DFT results

At the HSE06 level, MgBeGe2P4 in I-4 shows a calculated energy gap of 1.95 eV.
According to HSE06, the (010) surface of Zr3NbN3 in Cmcm (9.0 Å film) has a calculated energy gap of 0.00 eV.
At the PBEsol level, a (100)-oriented surface of HfMoGe in Pnma, No. 62 (3.5 Å film) shows a calculated energy gap of 0.00 eV.
According to rMS-RPBEl, a (100)-oriented surface of MgBiS₂Br in C2/m, No. 12 (6.3 Å film) has a calculated energy gap of 1.51 eV.
At the optB86b-vdW level, a (101̄0)-oriented surface of InSbTe₂ in R3̄m, No. 166 (7.7 Å film) shows a calculated energy gap of 0.41 eV.
According to LDA, Li₂TlAsS₄ in I4̄2m, No. 121 has a calculated energy gap of 1.08 eV.
According to optB86b-vdW, a (110)-oriented surface of Mg₃IrAu₂ in P4/mmm, No. 123 (11.0 Å film) has a calculated energy gap of 0.00 eV.
At the HSE03 level, the (101) surface of PbSnSe2 in P4/nmm (8.0 Å film) shows a calculated energy gap of 1.15 eV.